DFT results

Ta₁₀Al₆B (P3̄1m) by RPBE (remark: −1.09 eV on another face) → H adsorption energy (RPBE) -0.68 eV
Eu₄H₉ (I4/mmm), (112) slab by r²SCAN → work function Φ 3.41 eV
Ga₂SnTe (I4̄2d), start: r²SCAN by G0W0 from r2SCAN → minimum direct gap from r²SCAN-based G₀W₀ 0.63 eV, energy difference between the lowest direct and fundamental quasiparticle gaps (G₀W₀, r²SCAN starting point) 0.00 eV
LiSH (Pcca) by r2SCAN+rVV10 → depth of the hole polaron level 1.79 eV, self-trapped hole (STH) binding energy 0.28 eV
c-Zr3N4 (I-43d), S on N's site by the study of a defect (r2SCAN, against HSE06's band edges) → defect formation energy E_f (E_F at midgap, most favorable chemical potentials) 3.06 eV
Ca₂Mn₃O₈ (C2/m) by HSE → net magnetic moment μ 0.00 μ_B/atom
PdAl₄Si (R3̄m), (101̄1) slab by r²SCAN → work function Φ 4.49 eV
Ca₇Zn₂₄GeO₃₂ (P1), NSP calculation by B3LYP → calculated band gap E_g 2.00 eV
columbite-type tin dioxide by r²SCAN → α_V/3 at 300 K (r2SCAN, full QHA) 4.1 ppm/K, percentage of the positive CTE contribution offset by negative-Grüneisen modes at 300 K (r2SCAN) 4 %; vs observed: SnO2 (P42/mnm): linear thermal expansion coefficient = 4 10⁻⁶/K (298 to 623 K)
V3Sb4 (C2/m) by r2SCAN+rVV10 (remark: metallic, and in good metals electrons carry most of the heat) → mean sound velocity (Debye average) 3.09 km s⁻¹, longitudinal sound velocity along the fastest direction 5.32 km s⁻¹, minimum acoustic velocity v_min over all propagation directions 2.30 km s⁻¹, polycrystalline acoustic impedance 34.0 MRayl, Cahill's glass limit of the phonon thermal conductivity at 300 K 0.70 W m⁻¹ K⁻¹
AgCd₂AlS₄ (Pmn2₁) by G0W0 from r2SCAN (with r2SCAN's spin-orbit coupling added) → minimum vertical band gap from one-shot GW with spin-orbit coupling 2.91 eV, calculated difference between the direct and fundamental band gaps (G0W0+SOC) 0.00 eV
Cs₂PbBr₆ (Fm3̄m) by QSGW with the vertex → fundamental gap from vertex-corrected quasiparticle self-consistent GW 2.62 eV, smallest direct gap in vertex-corrected quasiparticle self-consistent GW 2.65 eV
chalcopyrite CuBS₂ by HSE → ΔE for the lowest-energy site swap of two unlike atoms 2.89 eV
HfTi₅C₄ (C2/m), boron at an interstitial site (Bᵢ) by r²SCAN → E_bind (single B interstitial) 1.31 eV, lattice volume expansion due to a single boron interstitial 4.3 Å^3, difference in total cell magnetic moment (with minus without one interstitial B atom) 0.00 μB
PtTe (R-3m) by r2SCAN+D4 → exfoliation energy without dispersion correction 18.7 meV/Å²
Mg₂Al₂Te₂S₃ (P3̄m1) by HSE → calculated band gap E_g 2.96 eV